compound & space group & system & theory & result \\
\hline
SrP$_{2}$PtO$_{6}$ & R$\bar{3}$m & - & LDA & computed smallest direct gap 1.639 eV \\
Cs2KHS2O8 & C2/m & on the lattice of Cs2KHSe2O8 & r2SCAN & computed smallest direct gap 5.913 eV \\
BeCd5Te6 & P3m1 & +1.2% biaxial strain in the (11-20) plane & r2SCAN & computed smallest direct gap 1.193 eV \\
CdAgCuGeSe$_{2}$Te$_{2}$ & P1 & - & TASK & computed smallest direct gap 0.481 eV \\
Bi$_{6}$S$_{2}$Te$_{7}$ & C2/m & -1.5% biaxial strain in the (100) plane & HSE06+D3(BJ) & computed smallest direct gap 0.808 eV \\
orthorhombic PbCsBr$_{3}$ & Pnma & - & HSE06 & computed smallest direct gap 3.868 eV; median of the optical transition energies 6.947 eV \\
ordered CdSi$_{0.5}$Ge$_{0.5}$P$_{1.5}$Sb$_{0.5}$ & P1 & on the lattice of Cd2SiGeP3As & HSE06 & computed smallest direct gap 1.380 eV \\
Sr2AuBiO6 & C2/m & - & HSE06 & computed smallest direct gap 3.129 eV; hole eff. mass (directional harmonic avg.) 2.443 m₀ \\